Computed values

Task: estimate the r2SCAN result for triclinic La8Ga2Si [P-1].
Answer: lattice constant a 5.186 Å, unit cell dimension b 7.136 Å and unit cell dimension c 9.914 Å

Task: estimate the CAM-B3LYP result for monoclinic La3ScAs4Te4 [Pm].
Answer: calculated VBM–CBM gap 2.52 eV

Q: What does HSE06 give for a germanium-on-gallium substitution in trigonal SrGaSiH [P3m1] (substituted fraction x = 1/9)?
A: The calculated largest eigenvalue gap in the neighborhood of the Fermi level is 0.756 eV and the calculated energy gap between occupied and unoccupied states is 0.000 eV.

Q: What does r2SCAN give for a neutral gallium antisite on the tin site (site 2 of 2) in tetragonal Pd9GaSn2 [I4mm] (24-atom simulation cell, with respect to the elemental phases)?
A: The formation energy E_f is -0.09 eV.

Q: What does HSE06 give for monoclinic CuInW2O8 [P2]?
A: The calculated largest eigenvalue gap in the neighborhood of the Fermi level is 1.660 eV and the calculated energy gap between occupied and unoccupied states is 1.660 eV.

Task: estimate the PBEsol result for the monoclinic Ca3Pd4Bi2(110) surface [C2/m] (8.4 Å thick).
Answer: E_vac − EF 3.57 eV

Task: estimate the LDA result for the tetragonal Sc3Zr(110) surface [P4/mmm] (9.0 Å thick).
Answer: E_vac − EF 2.57 eV

Q: What does PBEsol give for a bromine-on-sulfur substitution in tetragonal CrAg3S4 [I-42m] (substituted fraction x = 1/16)?
A: The lattice constant a is 5.612 Å, the unit cell dimension c is 10.74 Å, the ⟨dNN⟩ at the dopant site is 2.347 Å and the relative change in volume per atom is 1.682 %.

Task: estimate the SevenNet-0 (machine-learned potential) result for the tetragonal YNbAsO(100) surface [P4/nmm] (3.9 Å thick).
Answer: γ_surf 0.97 J/m2

Task: estimate the r²SCAN+D3(BJ) result for monoclinic Hf2TiSnS4Se4 [C2/m].
Answer: ρ 5.721 g/cm3, mean nearest-neighbour (NN) spacing 2.537 Å, lattice constant a 12.10 Å, unit cell dimension b 7.314 Å, unit cell dimension c 8.630 Å and angle β between the conventional lattice vectors a and c 132.6 degrees

Q: What does SevenNet-0 (machine-learned potential) give for an arsenic-on-germanium substitution (10-fold site) in monoclinic HfTi3Ge2Si6 [C2] (substituted fraction x = 1/6)?
A: The substitutional energy is -0.32 eV.

Q: What does HSE06 give for a neutral aluminum antisite on the titanium site (next to 3 Al, 3 Cu and 6 Ti) in trigonal Ti2CuAl3 [P3m1] (24-atom simulation cell, with respect to the elemental phases) (remark: doubtful: it includes the strain energy of another functional's geometry)?
A: The formation energy E_f is -0.64 eV.

Q: What does PET-OMat-S (machine-learned potential) give for tetragonal TaPd2Zn [P4/mmm]?
A: The mean atomic volume is 15.4 Å^3/atom.

Task: estimate the r²SCAN+rVV10 result for orthorhombic Al2BiSbO8 [Cmmm].
Answer: electron effective mass 0.24 mₑ

Q: What does PBEsol give for trigonal SrYZn2Ga2 [P-3m1]?
A: The min. optical phonon freq. at Γ (imag. as negative) is 84.04 cm⁻¹.

Q: What does PBEsol give for an indium-on-antimony substitution (4-fold site) in orthorhombic LaCuPdSb2 [Cmme] (substituted fraction x = 1/12)?
A: The near-Fermi-level density of states (DOS, window half-width ≈ 0.4 eV) is 0.414 states/eV per atom.

Task: estimate the HSEsol result for the orthorhombic Cd2STe(100) surface [Pmn21] (6.5 Å thick).
Answer: calculated VBM–CBM gap 2.40 eV

Task: estimate the OFR2 result for a neutral missing gallium atom (8-fold site) in tetragonal CaIrGa3 [I4mm] (25-atom simulation cell, with respect to the elemental phases) (remark: doubtful: it includes the strain energy of another functional's geometry).
Answer: formation energy E_f 1.97 eV

Task: estimate the HSE06 result for the monoclinic Sn5S6(110) surface [C2/m] (11.8 Å thick) (remark: doubtful: the cells may differ in a second way, such as a distortion that only some of them made, so their differences needn't come from the stated change).
Answer: calculated VBM–CBM gap 1.44 eV

Task: estimate the SCAN+rVV10 result for the tetragonal Rb2KTcO4(100) surface [I-4] (9.5 Å thick) (remark: doubtful: it includes the strain energy of another functional's geometry).
Answer: γ_surf 0.46 J/m2

Q: What does r²SCAN+rVV10 give for monoclinic Mo2SSe3 [Pm]?
A: The mean atomic volume is 20.6 Å^3/atom.

Q: What does HSEsol give for the orthorhombic CaPtAl(100) surface [Pnma] (10.6 Å thick)?
A: The calculated VBM–CBM gap is 0.00 eV.

Q: What does HSE06 give for a neutral Sb-on-Au antisite in Ni3AuSb8 [R-3] (48-atom cell, from the pure elements) (remark: doubtful: it includes the strain energy of another functional's geometry)?
A: The formation energy E_f is 0.64 eV.

Q: What does PBEsol give for monoclinic Ca2RhGeSn [C2/m]?
A: The Debye temperature derived from elastic moduli is 303.4 K.